A Mg substitutional in diamond cubic Sn (substituted fraction x = 1/32) was studied in HSE06 (remark: doubtful), where its electronic density of states near the Fermi level (within about 0.4 eV) equals 0.234 states/eV per atom. The (10-10) surface of Ti6ZnTe2 (P-62m) (6.1 Å film) was studied in PET-MAD-S 1.6 (machine-learned potential), where its surface energy equals 1.37 J m⁻². The (110) surface of TiNiAl2 (P4/mmm) (8.0 Å film) was studied in LDA, where its calculated electronic band gap equals 0.00 eV. Within HISS+SOC, a nanosheet of SeTe2 (P63mc) (2-layer-thick film) is found to have a calculated min. direct gap of 0.886 eV and a hole eff. mass (directional harmonic avg.) of 1.481 m_0. Within optPBE-vdW, a neutral Co vacancy (next to 4 Al and 4 Ga) in Co4GaAl3 (Pmmm) (32-atom cell, from the pure elements) is found to have a defect formation energy of 0.58 eV. Within mBEEF, CaSc2Zn9 (C2/m) is found to have an electronic density of states near the Fermi level (within about 0.4 eV) of 0.538 states/eV per atom. Within LDA, an Ag atom occupying a Pd lattice site in Cu7Pd (Fm-3m) (substituted fraction x = 1/4) is found to have an electronic density of states near the Fermi level (within about 0.4 eV) of 0.283 states/eV per atom. Within MACE-MPA-0 (machine-learned potential), AlAuTa2 (P4mm) is found to have a volume of 17.0 Å^3/atom.